LDA gives monoclinic HfSnSiGeO$_8$ (space group Cm, No. 8) (remark: doubtful: it includes the strain energy of another functional's geometry) an energy of mixing from HfSnGe2O8 and HfSnSi2O8 in the Cm structure of 4.313 meV/atom.